{"formula": "rhombohedral LAO", "case": "Sr_La-Sr_La associate, in its lowest form at each charge", "xc": "r2SCAN meta-GGA", "remark": "rough, as the host's stress is far from linear; the pair may not be bound; depends on the cell's size; one charge would lose its carrier to a band; not checked against measurements", "rate of change with pressure of ET − EV for the (0/-2) level [meV/GPa]": -14, "d[EC − ε(0/-2)]/dP [meV/GPa]": 8}